DFT results

Within DFT-LDA, the (11-20) surface of Co3Si2 (space group P-6m2) (5.6 Å film) (remark: doubtful) is found to have an E_vac − EF of 5.2 eV.

The (110) surface of In (space group Im-3m) (21.5 Å film) was studied in PBEsol+SOC, where its D(E) averaged from about 0.2 eV below to about 0.2 eV above EF equals 0.454 states/eV per atom.

A sheet of SbI3 was studied in SCAN, where its CBM depth below vacuum equals 3.9 eV.

A Zn_In center in InBP2 (space group #160) (site fraction 1/7) was studied in DFT-LDA (remark: doubtful: it includes the strain energy of another functional's geometry), where its ΔE_sub equals -1.1 eV.

Within MS2, Co4Sb3AsS4 (space group R3) (remark: doubtful: it includes the strain energy of another functional's geometry) is found to have an enthalpy of formation of -0.5 eV/atom.

Measurements on LaTe (cubic, Fm-3m) find a density of 6.68 g/cm³ (theoretical density). LaTe (space group #139) was studied in r2SCAN meta-GGA, where its cell length a equals 4.592 angstrom, its length of lattice vector c equals 6.493 angstrom, its density equals 6.463 g/cm3, its average distance from each atom to its closest neighbor equals 3.247 angstrom and its mean nearest-neighbour (NN) distance of tellurium for a coordination number of 6 equals 3.247 angstrom.

Within r2SCAN meta-GGA, an Ag_Li center in Li3NbS4 (space group #215) (site fraction 1/12) (remark: doubtful) is found to have a ΔV_atom/V_atom of -0.299 %.

HfGeSi4N8 (space group #6) was studied in DFT (PBEsol) (remark: doubtful: it includes the strain energy of another functional's geometry), where its ΔH_mix relative to GeSi2N4 (Pm) and HfSi2N4 (Pm) equals 18.03 meV atom⁻¹.

Within HSE03, GeSb2Se2Te2 (space group R3m) is found to have a theoretical direct band gap of 0.566 eV.

antifluorite Na2Se was studied in DFT (PBE), where its εs equals 8.

Within r2SCAN meta-GGA, Si substituting for P in Y2PF3 (space group Cmmm) (1 in 4) is found to have a total spin moment ms of the cell of 1 μ_B and a max. atomic spin moment ms of 0.228 μ_B.

Within DFT-LDA, the (110) surface plane of C11b FeAl2 (film thickness 4.2 Å) (remark: doubtful) is found to have a theoretical bandgap of 0.0 eV.

Within DFT (PBE), a V_C^{×} center in rock-salt HfC (space group #225) (supercell size: 32 atoms, chemical potential limit: Hf-rich) (remark: doubtful: it includes the strain energy of another functional's geometry) is found to have a defect formation enthalpy ΔHf of -0.6 eV.

Within r2SCAN meta-GGA, Sn substituting for Ga in GaAl3P2As2 (space group Pm) (1 in 4) (remark: doubtful) is found to have a total spin moment ms of the cell of 0.029 μ_B and a max. atomic spin moment ms of 0.004 μ_B.

Within DFT (PBEsol), Hf2Al (space group #140) is found to have a V/N of 20 Å^3/atom.

The (001) surface plane of SnOS (space group #198) (film thickness 8.6 Å) was studied in DFT-LDA, where its ionization energy equals 6.1 eV.